crystal, symmetry, system, method, remark, result
Al₃Hf, "I4/mmm, no. 139", "self-supporting film (orientation (101), thickness 1.88 nm), D0₂₂ structure, 21 atomic layers, Al-terminated on both faces with the cut 0.90 Å above the next Al layer, 300 K, current along [010]", PBEsol + non-self-consistent spin-orbit coupling on rescaled r2SCAN geometries, not checked against measurements; partly reconstructed from the ideal cut, ballistic conductance per width (Fermi level shifted by -0.2 eV) 10.8 G₀/nm; ballistic conductance per width (Fermi level shifted by -0.1 eV) 10.3 G₀/nm; ballistic conductance per width (Fermi level shifted by +0.1 eV) 9.00 G₀/nm; ballistic conductance per width (Fermi level shifted by +0.2 eV) 8.54 G₀/nm
"GaN(0001) with a full mixed monolayer on the first-layer Ga atoms (75% OH, 25% H₂O)", -, "band of the O-H stretch of OH bonded to Ga (2 modes per cell), cell area 1.0 nm²", PBEsol, the slab has an unscreened polarization field; another conformer than in r2SCAN+rVV10, harmonic wavenumber (intensity-weighted mean) 3658 cm-1
"In-La co-doped h-BN-like AlN (12.5% In, 12.5% La of cation sites), constrained to be planar", -, "relaxed lattice parameters and positions (zero stress), one Al₃₆In₆La₆N₄₈ SQS, no configurational averaging", r2SCAN+rVV10, the same calculation in HSE06 missed its lab check, calculated band gap (counting any defect levels) 1.93 eV
the reactant complex of the gas-phase protolysis Sc(Me-amd)3 + N2H4 → Sc(Me-amd)2(NH2NH) + HMe-amd, -, "singlet; HMe-amd: N,N'-dimethylacetamidine, Me-amd: N,N'-dimethylacetamidinate", r2SCAN-D4//ωB97X-D3(BJ), not checked against measurements, enthalpy at 298 K relative to the separated reactants -60.3 kJ/mol
an extra S atom in amorphous TiSi, -, "mean over cells, without zero-point energy", r²SCAN, not checked against measurements; one hop may have a higher saddle; an unconverged hop may be higher; for H in metallic glasses such barriers are mostly above the measured ones; a learned potential made the glass, "activation energy of permeation (per atom, from triplet S2 gas) 0.65 eV"
AlN, -, "Zn atom occupying an Al lattice site next to interstitial H, charge +1, spin 1/2, about Cs symmetry, nucleus: Al with 4 N at 1.88 to 1.90 Å, 4.94 Å from the atom with the most spin, mean of 2 alike", r2SCAN on HSE06 geometries, "rough, as it's sensitive to the k-mesh; the isotropic part lacks core polarization", isotropic ²⁷Al hyperfine coupling a -5.03 MHz; axial ²⁷Al hyperfine coupling b (A∥ = a + 2b) 1.81 MHz
amorphous In-Zn mixed oxide with a molar In-to-Zn ratio of 1:3, -, "Zn atom (bonded to 4 O; 3.38 Å from the defect) at interstitial H (charge -1; as H on metal; nearest metals Zn at 1.6 Å, In at 1.9 Å, Zn at 2.4 Å, Zn at 3.1 Å and Zn at 3.4 Å)", r²SCAN, "not checked against measurements; a learned potential made the glass; usually not the lowest form at this charge; without the cell's charged background, about 0.2 eV higher per unit of positive charge; with the core hole its sign may differ", initial-state Zn 1s binding-energy shift (relative to its element's mean in the defect-free film) -0.29 eV; initial-state Zn 1s binding-energy shift (relative to the same atom without the defect) -0.41 eV
polar o-phase (Pca21) ZrO₂ (111) film with 5 layers of metal ions and vacuum on both sides, -, "c-axis polarization, 4 H₂O added to each side of the slab, in-plane cell area 46 Å²", r2SCAN+rVV10, not checked against measurements; some molecules are loosely bound and turn easily; sensitive to the arrangement of H; the k-mesh can miss a band edge, "electron affinity (from the bulk band edge, polarization's negative face) 2.04 eV"
gaseous Fe(allyl)2, -, name: bis(allyl)iron, binary-encounter-Bethe (BEB) theory on Hartree-Fock orbitals with an ωB97M-V threshold, not checked against measurements, total electron-impact ionization cross section at 8 eV 0.0451 Å²; total electron-impact ionization cross section at 10 eV 0.635 Å²
reaction Ir(C2H4)2(Cp)* + H* → Ir(C2H4)2* + CpH* on Ir(211), -, -, r2SCAN+rVV10//rev-vdW-DF2, "this method puts whole depositions too far uphill; an adsorbate's ring lies on the surface, and has nearly left its metal", reaction energy (each species adsorbed separately) -0.47 eV
"RhF₆* → RhF₅* + F* on Si-terminated RhSi(011) (MnP type, b < a < c) with 7.6 Cl nm⁻² preadsorbed", -, surface cell area 1.58 nm², optB88-vdW//rev-vdW-DF2, "the same calculation in rev-vdW-DF2 missed its lab check on clean surfaces' barriers; the layer rearranges into a higher form than its reference, and a lower one may exist", "energy of the transition state less that on the clean surface, both relative to the gas 1.97 eV"
GaSb, -, "Ga-on-Sb antisite defect, most stable geometry for each charge state", HSE06, not checked against measurements, "relaxation volume (charge -2, Fermi level at the valence band top) -7.2 Å³; relaxation volume (charge -2, Fermi level at the conduction band bottom) -56.2 Å³; slope of the formation energy with tensile biaxial strain in the (001) plane (charge -2, Fermi level at the valence band top) 28 meV/%; slope of the formation energy with tensile strain under uniaxial stress along [110] (charge -2, Fermi level at the valence band top) 13 meV/%"
Q³ α-cristobalite SiO₂(101) surface (4.9 SiOH nm⁻²), -, "band of the twist of CH2 bonded to C and O (the higher in wavenumber of 2 such; one mode per cell) at the reacting site after the step O-HfCl3* + glycol → O-HfCl2(OCH2CH2OH)* + HCl (earlier: HfCl4 binds at O-H and loses Cl as HCl), cell area 1.6 nm²", r2SCAN+rVV10, not checked against measurements; the product may have lower forms, "infrared intensity (per cell, field normal to the surface) 3.8 km/mol"
"vacancy-compensated Al-doped Pca2₁ HfO₂, Al on 12.5% of cation sites and vacancies on 3.12% of O sites", -, "ε = 0% (biaxial), (001) film, Hf₂₈Al₄O₆₂ SQS supercell, uniform P reversal along the tetragonal-mediated path", r2SCAN+rVV10, not checked against measurements; a more distorted form of the stress-free polar phase is lower; the tetragonal structure is distorted, "energy of the reversed state relative to the start, with the dopants left in place 11.8 meV per formula unit; spontaneous polarization (half the charge switched along c) 33.4 μC/cm²"
otherwise H-terminated Si(110), -, "band of the Si-H stretch of SiH bonded to three Si (2 modes per cell) beside the reacting site before the step PH3(g) → PH2* + H* (at two bonded surface atoms (bare Ge and bare Ge)), cell area 1.3 nm²", PBEsol, "not checked against measurements; rough, from few k-points", "infrared intensity (per cell, summed over both in-plane directions) 150 km/mol"
4H-SiC, P63mc, "vanadium (V, which isn't a vacancy) on Si's site next to a vacancy of C, 4H polytype, charge +1, spin 1, on the hexagonal site of C and the hexagonal site of Si, about C3v symmetry, nucleus: V with 3 C at 2.01 to 2.02 Å, part of the defect and with the most spin", PBEsol on HSE06 geometries, not checked against measurements, quadrupole coupling eQVzz/h of ⁵¹V -2.58 MHz